DFT results

compound & space group & case & theory & remark & result & lab value \\
\hline
Na$_3$Mn$_2$Cl$_8$ & C2/c & - & r2SCAN+U & - & transport spin polarization for the optimal current direction 0.0 %; maximal altermagnetic spin-splitting energy 0.00 eV; average altermagnetic spin splitting 0.000 eV; energy gain of the most stable altermagnetic configuration over the lowest non-altermagnetic one -0.3 meV per magnetic atom & - \\
K2AgMoF6 & Fm-3m & - & r2SCAN+U & - & atomic volume 17.1 Å^3/atom & - \\
B2CO & I-4m2 & - & r2SCAN & - & calculated minimum direct band gap 1.79 eV & - \\
NiCoV$_2$O$_6$ & P1 & - & r2SCAN+rVV10 & - & mass density 5.44 g/cm³; cohesive energy 5.78 eV atom⁻¹ & - \\
Na2LiAl(BO3)2 & P-3m1 & - & HSE06 & - & calculated band gap E$_g$ 5.51 eV & - \\
Mg$_3$SbAs & C2/m & - & r2SCAN+rVV10 & - & calculated minimum direct band gap 1.93 eV & - \\
Rb$_2$NiP$_2$ & Pnma & - & r2SCAN & - & atomic volume 28.6 Å^3/atom & - \\
NH$_4$SiBr$_3$ & R3m & - & r2SCAN+D4 & - & mass density 2.77 g/cm³; decomposition energy (negative if stable) 137 meV atom⁻¹ & - \\
VRu$_2$Rh & Cmcm & - & r2SCAN & - & bulk modulus 280 GPa & - \\
Sr2MgOsO6 & I4/m & - & r2SCAN & - & mass density 6.60 g/cm³; decomposition energy (negative if stable) -67 meV atom⁻¹; cohesive energy 5.52 eV atom⁻¹; density of states at the Fermi level 0.34 per eV per atom & - \\
Rb$_5$Nb$_4$VO$_{15}$ & Pma2 & - & r2SCAN+rVV10 & - & magnetic moment per atom 0.00 μ_B/atom & - \\
AlPO4 & I-4 & - & an optimally tuned hybrid & - & calculated band gap E$_g$ 10.49 eV & AlPO4 (phase not stated): optical gap = 8.1 eV \\
HfGeN2 & R3m & - & PBE & - & magnetic moment per atom 0.00 μ_B/atom & - \\
BaSn2 & P63mc & - & r2SCAN & - & magnetic moment per atom 0.00 μ_B/atom & - \\
WMoO6 & Pc & - & G0W0 from r2SCAN & - & smallest direct quasiparticle gap from G0W0 on top of r2SCAN 3.43 eV; E$_g$,dir − E$_g$ (G0W0 on r2SCAN) 0.00 eV & - \\
TiV2O4 & Fd-3m & - & r2SCAN+U & - & magnetic moment per atom 0.00 μ_B/atom & - \\
MnTiO4 & Pmn21 & - & r2SCAN+U & - & E$_f$ -2.56 eV atom⁻¹ & - \\
Rb$_2$Eu$_2$Po$_2$O & I4/mmm & - & r2SCAN+rVV10 & the magnetic order is undecided & magnetic moment per atom 2.00 μ_B/atom & - \\
SrLu2O2F4 & Aea2 & - & r2SCAN+rVV10 & - & magnetic moment per atom 0.00 μ_B/atom & - \\
Rb$_2$Sc$_2$SnSe$_5$ & P2$_1$/m & - & r2SCAN+rVV10 & - & mass density 4.18 g/cm³; decomposition energy (negative if stable) 36 meV atom⁻¹; cohesive energy 4.26 eV atom⁻¹ & - \\
VCr$_2$B$_2$C & Cmmm & no spin & r2SCAN & - & mass density 6.10 g/cm³; cohesive energy 5.75 eV atom⁻¹; density of states at the Fermi level 0.462 per eV per atom & - \\
YbBr3 & R-3 & - & r2SCAN+rVV10 & - & mass density 5.25 g/cm³; decomposition energy (negative if stable) -28 meV atom⁻¹; cohesive energy 3.54 eV atom⁻¹ & density = 5.1 g/cm³ (FeCl3 type) \\
AcBiFe$_2$O$_6$ & Pmc2$_1$ & - & r2SCAN+rVV10 & - & calculated band gap E$_g$ 1.95 eV & - \\
ZnAl$_2$S$_4$ & I$\bar{4}$2m & - & r2SCAN & - & calculated minimum direct band gap 3.48 eV & - \\